## adsorbed CH$_3$C(C)C on Ni(111)
rev-vdW-DF2 results
smallest bond length between C of the adsorbate and Ni of the surface: 1.83 angstrom
d$_{max}$(C-C) within the adsorbate: 1.50 angstrom
d_C–H of the adsorbed species: 1.10 angstrom

## NiCp2 adsorbed on Ni-terminated δ-Ni2Si(100) (axes b < a < c)
rev-vdW-DF2 results
smallest bond length between C of the adsorbate and Ni of the surface: 2.08 angstrom
longest Ni–C bond in the adsorbed species: 2.16 angstrom
d$_{max}$(C-C) within the adsorbate: 1.48 angstrom

## CH adsorbed on NiAl(110) exposing both Al and Ni atoms
rev-vdW-DF2 results
smallest bond length between C of the adsorbate and Ni of the surface: 1.94 angstrom
smallest bond length between C of the adsorbate and Al of the surface: 2.10 angstrom
d_C–H of the adsorbed species: 1.11 angstrom

## CH$_3$NCHC(CH$_2$)O surface species on NiSi(010) with Ni and Si in the outermost layer (axis lengths b < a < c)
rev-vdW-DF2 results
smallest bond length between C of the adsorbate and Ni of the surface: 2.14 angstrom
smallest bond length between C of the adsorbate and Si of the surface: 1.96 angstrom
smallest bond length between O of the adsorbate and Si of the surface: 1.73 angstrom
smallest bond length between N of the adsorbate and Si of the surface: 1.77 angstrom
d$_{max}$(C-C) within the adsorbate: 1.51 angstrom
d_C–O of the adsorbed species: 1.40 angstrom